Computed values

According to r²SCAN, a Ta2Si/Si(001) stack has an interface energy of 1.51 J/m².
According to r²SCAN, RhGe on Si(001) has an interface energy of 0.305 J/m².
At the r²SCAN level, PtGa2 on BeTe(110) shows an interface energy of 1.00 J/m².
At the r²SCAN level, an Au/Ga2AsSb(001) stack shows an interface energy of 0.310 J/m².
According to r²SCAN, a Ba/InP(001) stack has an interface energy of -2.13 J/m².
At the r²SCAN level, a Mo5Si3/Ge(110) stack shows an interface energy of 1.43 J/m².
At the r²SCAN level, a Pb/Ge(110) stack shows an interface energy of 0.650 J/m².
According to r²SCAN, a NiSi/CdSe(10-10) stack has an interface energy of 1.51 J/m².
According to r²SCAN, an Al/InGaP2(001) stack has an interface energy of 0.280 J/m².
According to r²SCAN, Ti2AlC on InP(001) has an interface energy of -0.318 J/m².
At the r²SCAN level, a Pt3Si/Ge(111) stack shows an interface energy of -0.101 J/m².
At the r²SCAN level, a CrSi/InGaP2(001) stack shows an interface energy of 1.53 J/m².
According to r²SCAN, a Pb/BeTe(110) stack has an interface energy of 0.218 J/m².
According to r²SCAN, a Zr2Si/Si(110) stack has an interface energy of 0.820 J/m².
According to r²SCAN, a Be/AlGaSb2(001) stack has an interface energy of 1.57 J/m².
At the r²SCAN level, a Pd2Si/BP(001) stack shows an interface energy of 1.06 J/m².